{"compound": "gaseous SiH3(NSi2H6)", "system": "name: trisilylamine (TSA)", "method": "G0W0@ωB97X-D3(BJ)//ωB97X-D3(BJ)", "electron binding energy of occupied level 7, numbered downward from the highest with degenerate levels taken together [eV]": 17.1, "electron binding energy of occupied level 8, numbered downward from the highest with degenerate levels taken together [eV]": 18.7}
{"compound": "gaseous SCl3", "system": "name: sulfur trichloride", "method": "G0W0@ωB97X-D3(BJ)//ωB97X-D3(BJ)", "remark": "not checked against measurements", "electron binding energy of occupied level 7, numbered downward from the highest with degenerate levels taken together [eV]": 12.7, "electron binding energy of occupied level 8, numbered downward from the highest with degenerate levels taken together [eV]": 13.4, "electron binding energy of occupied level 9, numbered downward from the highest with degenerate levels taken together [eV]": 14.5, "electron binding energy of occupied level 10, numbered downward from the highest with degenerate levels taken together [eV]": 15.1, "electron binding energy of occupied level 11, numbered downward from the highest with degenerate levels taken together [eV]": 15.9, "electron binding energy of occupied level 12, numbered downward from the highest with degenerate levels taken together [eV]": 16.2}
{"compound": "gaseous S2", "system": "name: disulfur", "method": "G0W0@ωB97X-D3(BJ)//ωB97X-D3(BJ)", "remark": "not checked against measurements", "electron binding energy of occupied level 7, numbered downward from the highest with degenerate levels taken together [eV]": 20.2, "electron binding energy of occupied level 8, numbered downward from the highest with degenerate levels taken together [eV]": 25.1, "electron binding energy of occupied level 9, numbered downward from the highest with degenerate levels taken together [eV]": 25.6}
{"compound": "gaseous C6F14", "system": "name: perfluorohexane", "method": "G0W0@ωB97X-D3(BJ)//ωB97X-D3(BJ)", "electron binding energy of occupied level 7, numbered downward from the highest with degenerate levels taken together [eV]": 17.0, "electron binding energy of occupied level 8, numbered downward from the highest with degenerate levels taken together [eV]": 17.4, "electron binding energy of occupied level 9, numbered downward from the highest with degenerate levels taken together [eV]": 17.9, "electron binding energy of occupied level 10, numbered downward from the highest with degenerate levels taken together [eV]": 18.2, "electron binding energy of occupied level 11, numbered downward from the highest with degenerate levels taken together [eV]": 19.9}
{"compound": "gaseous SiCl2Br2", "system": "name: dibromodichlorosilane", "method": "G0W0@ωB97X-D3(BJ)//ωB97X-D3(BJ)", "electron binding energy of occupied level 7, numbered downward from the highest with degenerate levels taken together [eV]": 14.8, "electron binding energy of occupied level 8, numbered downward from the highest with degenerate levels taken together [eV]": 15.1, "electron binding energy of occupied level 9, numbered downward from the highest with degenerate levels taken together [eV]": 17.9}
{"compound": "gaseous Al(allyl)2", "system": "name: bis(allyl)aluminium", "method": "G0W0@ωB97X-D3(BJ)//ωB97X-D3(BJ)", "remark": "not checked against measurements", "electron binding energy of occupied level 7, numbered downward from the highest with degenerate levels taken together [eV]": 12.9, "electron binding energy of occupied level 8, numbered downward from the highest with degenerate levels taken together [eV]": 13.2, "electron binding energy of occupied level 9, numbered downward from the highest with degenerate levels taken together [eV]": 13.5, "electron binding energy of occupied level 10, numbered downward from the highest with degenerate levels taken together [eV]": 13.8, "electron binding energy of occupied level 11, numbered downward from the highest with degenerate levels taken together [eV]": 14.1, "electron binding energy of occupied level 12, numbered downward from the highest with degenerate levels taken together [eV]": 14.4}
{"compound": "gaseous Si(vinyl)3", "system": "name: trivinylsilicon", "method": "G0W0@ωB97X-D3(BJ)//ωB97X-D3(BJ)", "remark": "not checked against measurements", "electron binding energy of occupied level 7, numbered downward from the highest with degenerate levels taken together [eV]": 13.4, "electron binding energy of occupied level 8, numbered downward from the highest with degenerate levels taken together [eV]": 14.1, "electron binding energy of occupied level 9, numbered downward from the highest with degenerate levels taken together [eV]": 14.8, "electron binding energy of occupied level 10, numbered downward from the highest with degenerate levels taken together [eV]": 15.8, "electron binding energy of occupied level 11, numbered downward from the highest with degenerate levels taken together [eV]": 16.5, "electron binding energy of occupied level 12, numbered downward from the highest with degenerate levels taken together [eV]": 19.0}
{"compound": "gaseous CClBr2I", "system": "name: dibromochloroiodomethane", "method": "G0W0@ωB97X-D3(BJ)//ωB97X-D3(BJ)", "electron binding energy of occupied level 7, numbered downward from the highest with degenerate levels taken together [eV]": 15.4, "electron binding energy of occupied level 8, numbered downward from the highest with degenerate levels taken together [eV]": 15.7, "electron binding energy of occupied level 9, numbered downward from the highest with degenerate levels taken together [eV]": 19.4}
{"compound": "gaseous Ir(thd)", "system": "name: (2,2,6,6-tetramethyl-3,5-heptanedionato)iridium", "method": "G0W0@ωB97X-D3(BJ)//ωB97X-D3(BJ)", "remark": "not checked against measurements", "electron binding energy of occupied level 7, numbered downward from the highest with degenerate levels taken together [eV]": 11.3, "electron binding energy of occupied level 8, numbered downward from the highest with degenerate levels taken together [eV]": 11.9, "electron binding energy of occupied level 9, numbered downward from the highest with degenerate levels taken together [eV]": 13.1, "electron binding energy of occupied level 10, numbered downward from the highest with degenerate levels taken together [eV]": 13.2, "electron binding energy of occupied level 11, numbered downward from the highest with degenerate levels taken together [eV]": 13.3, "electron binding energy of occupied level 12, numbered downward from the highest with degenerate levels taken together [eV]": 13.8}
{"compound": "gaseous Ge(OH)(acac)", "system": "name: (acetylacetonato)(hydroxo)germanium", "method": "G0W0@ωB97X-D3(BJ)//ωB97X-D3(BJ)", "electron binding energy of occupied level 7, numbered downward from the highest with degenerate levels taken together [eV]": 13.3, "electron binding energy of occupied level 8, numbered downward from the highest with degenerate levels taken together [eV]": 14.0, "electron binding energy of occupied level 9, numbered downward from the highest with degenerate levels taken together [eV]": 14.6, "electron binding energy of occupied level 10, numbered downward from the highest with degenerate levels taken together [eV]": 14.8, "electron binding energy of occupied level 11, numbered downward from the highest with degenerate levels taken together [eV]": 15.3, "electron binding energy of occupied level 12, numbered downward from the highest with degenerate levels taken together [eV]": 16.2}
{"compound": "gaseous YCp2(SiH3)", "system": "name: bis(cyclopentadienyl)(silyl)yttrium", "method": "G0W0@ωB97X-D3(BJ)//ωB97X-D3(BJ)", "remark": "not checked against measurements", "electron binding energy of occupied level 7, numbered downward from the highest with degenerate levels taken together [eV]": 13.7, "electron binding energy of occupied level 8, numbered downward from the highest with degenerate levels taken together [eV]": 13.9, "electron binding energy of occupied level 9, numbered downward from the highest with degenerate levels taken together [eV]": 16.0, "electron binding energy of occupied level 10, numbered downward from the highest with degenerate levels taken together [eV]": 17.7, "electron binding energy of occupied level 11, numbered downward from the highest with degenerate levels taken together [eV]": 18.2, "electron binding energy of occupied level 12, numbered downward from the highest with degenerate levels taken together [eV]": 22.7}
{"compound": "gaseous PtCl2", "system": "name: platinum dichloride", "method": "G0W0@ωB97X-D3(BJ)//ωB97X-D3(BJ)", "remark": "not checked against measurements", "electron binding energy of occupied level 7, numbered downward from the highest with degenerate levels taken together [eV]": 12.9, "electron binding energy of occupied level 8, numbered downward from the highest with degenerate levels taken together [eV]": 13.2, "electron binding energy of occupied level 9, numbered downward from the highest with degenerate levels taken together [eV]": 13.2, "electron binding energy of occupied level 10, numbered downward from the highest with degenerate levels taken together [eV]": 14.7, "electron binding energy of occupied level 11, numbered downward from the highest with degenerate levels taken together [eV]": 15.8, "electron binding energy of occupied level 12, numbered downward from the highest with degenerate levels taken together [eV]": 16.3}
{"compound": "gaseous Ti(OEt)3", "system": "name: triethoxotitanium", "method": "G0W0@ωB97X-D3(BJ)//ωB97X-D3(BJ)", "remark": "not checked against measurements", "electron binding energy of occupied level 7, numbered downward from the highest with degenerate levels taken together [eV]": 14.2, "electron binding energy of occupied level 8, numbered downward from the highest with degenerate levels taken together [eV]": 14.4, "electron binding energy of occupied level 9, numbered downward from the highest with degenerate levels taken together [eV]": 15.4, "electron binding energy of occupied level 10, numbered downward from the highest with degenerate levels taken together [eV]": 15.6, "electron binding energy of occupied level 11, numbered downward from the highest with degenerate levels taken together [eV]": 15.8, "electron binding energy of occupied level 12, numbered downward from the highest with degenerate levels taken together [eV]": 15.9}
{"compound": "gaseous IrCp(CO)(PMe3)", "system": "name: carbonyl(cyclopentadienyl)(trimethylphosphine)iridium", "method": "G0W0@ωB97X-D3(BJ)//ωB97X-D3(BJ)", "remark": "not checked against measurements", "electron binding energy of occupied level 7, numbered downward from the highest with degenerate levels taken together [eV]": 11.2, "electron binding energy of occupied level 8, numbered downward from the highest with degenerate levels taken together [eV]": 12.2, "electron binding energy of occupied level 9, numbered downward from the highest with degenerate levels taken together [eV]": 13.1, "electron binding energy of occupied level 10, numbered downward from the highest with degenerate levels taken together [eV]": 13.8, "electron binding energy of occupied level 11, numbered downward from the highest with degenerate levels taken together [eV]": 13.9, "electron binding energy of occupied level 12, numbered downward from the highest with degenerate levels taken together [eV]": 14.1}
{"compound": "gaseous ZrH2F", "system": "name: fluorodihydridozirconium", "method": "G0W0@ωB97X-D3(BJ)//ωB97X-D3(BJ)", "remark": "not checked against measurements", "electron binding energy of occupied level 7, numbered downward from the highest with degenerate levels taken together [eV]": 37.7, "electron binding energy of occupied level 8, numbered downward from the highest with degenerate levels taken together [eV]": 38.4, "electron binding energy of occupied level 9, numbered downward from the highest with degenerate levels taken together [eV]": 39.3}
{"compound": "gaseous CH2Ph", "system": "name: benzyl radical", "method": "G0W0@ωB97X-D3(BJ)//ωB97X-D3(BJ)", "remark": "not checked against measurements", "electron binding energy of occupied level 7, numbered downward from the highest with degenerate levels taken together [eV]": 12.6, "electron binding energy of occupied level 8, numbered downward from the highest with degenerate levels taken together [eV]": 12.9, "electron binding energy of occupied level 9, numbered downward from the highest with degenerate levels taken together [eV]": 13.9, "electron binding energy of occupied level 10, numbered downward from the highest with degenerate levels taken together [eV]": 14.3, "electron binding energy of occupied level 11, numbered downward from the highest with degenerate levels taken together [eV]": 14.6, "electron binding energy of occupied level 12, numbered downward from the highest with degenerate levels taken together [eV]": 15.8}
{"compound": "gaseous MoO2Me", "system": "name: methyldioxomolybdenum", "method": "G0W0@ωB97X-D3(BJ)//ωB97X-D3(BJ)", "remark": "not checked against measurements", "electron binding energy of occupied level 7, numbered downward from the highest with degenerate levels taken together [eV]": 13.4, "electron binding energy of occupied level 8, numbered downward from the highest with degenerate levels taken together [eV]": 13.9, "electron binding energy of occupied level 9, numbered downward from the highest with degenerate levels taken together [eV]": 14.4, "electron binding energy of occupied level 10, numbered downward from the highest with degenerate levels taken together [eV]": 14.8, "electron binding energy of occupied level 11, numbered downward from the highest with degenerate levels taken together [eV]": 15.0, "electron binding energy of occupied level 12, numbered downward from the highest with degenerate levels taken together [eV]": 22.6}
{"compound": "gaseous SiCpMe", "system": "name: (cyclopentadienyl)(methyl)silicon", "method": "G0W0@ωB97X-D3(BJ)//ωB97X-D3(BJ)", "electron binding energy of occupied level 7, numbered downward from the highest with degenerate levels taken together [eV]": 14.1, "electron binding energy of occupied level 8, numbered downward from the highest with degenerate levels taken together [eV]": 15.6, "electron binding energy of occupied level 9, numbered downward from the highest with degenerate levels taken together [eV]": 17.6, "electron binding energy of occupied level 10, numbered downward from the highest with degenerate levels taken together [eV]": 18.1}
{"compound": "gaseous SeMe(CF3)", "system": "name: methyl(trifluoromethyl)selenium", "method": "G0W0@ωB97X-D3(BJ)//ωB97X-D3(BJ)", "electron binding energy of occupied level 7, numbered downward from the highest with degenerate levels taken together [eV]": 15.9, "electron binding energy of occupied level 8, numbered downward from the highest with degenerate levels taken together [eV]": 16.0, "electron binding energy of occupied level 9, numbered downward from the highest with degenerate levels taken together [eV]": 17.0, "electron binding energy of occupied level 10, numbered downward from the highest with degenerate levels taken together [eV]": 18.6}
{"compound": "gaseous Ta(NtBu)(NEtMe)3", "system": "name: (tert-butylimido)tris(ethylmethylamido)tantalum (TBTEMT)", "method": "G0W0@ωB97X-D3(BJ)//ωB97X-D3(BJ)", "remark": "not checked against measurements", "electron binding energy of occupied level 7, numbered downward from the highest with degenerate levels taken together [eV]": 11.4, "electron binding energy of occupied level 8, numbered downward from the highest with degenerate levels taken together [eV]": 11.7, "electron binding energy of occupied level 9, numbered downward from the highest with degenerate levels taken together [eV]": 12.0, "electron binding energy of occupied level 10, numbered downward from the highest with degenerate levels taken together [eV]": 12.4, "electron binding energy of occupied level 11, numbered downward from the highest with degenerate levels taken together [eV]": 12.7, "electron binding energy of occupied level 12, numbered downward from the highest with degenerate levels taken together [eV]": 13.1}
{"compound": "gaseous GeCl(NMe2)", "system": "name: chloro(dimethylamido)germanium", "method": "G0W0@ωB97X-D3(BJ)//ωB97X-D3(BJ)", "electron binding energy of occupied level 7, numbered downward from the highest with degenerate levels taken together [eV]": 15.0, "electron binding energy of occupied level 8, numbered downward from the highest with degenerate levels taken together [eV]": 15.6, "electron binding energy of occupied level 9, numbered downward from the highest with degenerate levels taken together [eV]": 16.0, "electron binding energy of occupied level 10, numbered downward from the highest with degenerate levels taken together [eV]": 17.3}
{"compound": "gaseous InMe(NH2)", "system": "name: amido(methyl)indium", "method": "G0W0@ωB97X-D3(BJ)//ωB97X-D3(BJ)", "remark": "not checked against measurements", "electron binding energy of occupied level 7, numbered downward from the highest with degenerate levels taken together [eV]": 14.0, "electron binding energy of occupied level 8, numbered downward from the highest with degenerate levels taken together [eV]": 15.6, "electron binding energy of occupied level 9, numbered downward from the highest with degenerate levels taken together [eV]": 21.7, "electron binding energy of occupied level 10, numbered downward from the highest with degenerate levels taken together [eV]": 23.6, "electron binding energy of occupied level 11, numbered downward from the highest with degenerate levels taken together [eV]": 24.0, "electron binding energy of occupied level 12, numbered downward from the highest with degenerate levels taken together [eV]": 24.2}
{"compound": "gaseous Hthd", "system": "name: 2,2,6,6-tetramethyl-3,5-heptanedione (enol)", "method": "G0W0@ωB97X-D3(BJ)//ωB97X-D3(BJ)", "electron binding energy of occupied level 7, numbered downward from the highest with degenerate levels taken together [eV]": 13.3, "electron binding energy of occupied level 8, numbered downward from the highest with degenerate levels taken together [eV]": 13.8, "electron binding energy of occupied level 9, numbered downward from the highest with degenerate levels taken together [eV]": 14.1, "electron binding energy of occupied level 10, numbered downward from the highest with degenerate levels taken together [eV]": 14.7, "electron binding energy of occupied level 11, numbered downward from the highest with degenerate levels taken together [eV]": 15.2, "electron binding energy of occupied level 12, numbered downward from the highest with degenerate levels taken together [eV]": 15.3}